First-principles data

MACE-MPA-0 (machine-learned potential) gives a hafnium dopant on a titanium site in cubic Ti3Zn3N (Fd-3m, #227) (1/12 substitution) a substitution energy of 0.15 eV.